Computed values

According to PBEsol on HSE06 geometries, Tc on Al's site in wurtzite AlN (P63mc) (charge -2, spin 2, about Cs symmetry, nucleus: Al with 4 N at 1.81 to 1.92 Å, 3.27 Å from the atom with the most spin, mean of 2 alike) has an e²qQ/h of ²⁷Al of -6.46 MHz and a ∫(ρ↑ − ρ↓) dV over the atom's Voronoi cell of 0.027 electrons. According to PBEsol on HSE06 geometries, the Ga_{Al}–Oᵢ center in α-aluminum oxide (R-3c) (charge -1, spin 1/2, about C1 symmetry, nucleus: Al with 7 O at 1.86 to 2.15 Å, 1.98 Å from the atom with the most spin, mean of 2 alike) (remark: this charge is never the stable one) has an e²qQ/h of ²⁷Al of 2.10 MHz and a ∫(ρ↑ − ρ↓) dV over the atom's Voronoi cell of -0.004 electrons.